Calculated properties

Zr3Hg (space group Pm-3n)
functional: r2SCAN
enthalpy of formation: -0.2 eV/atom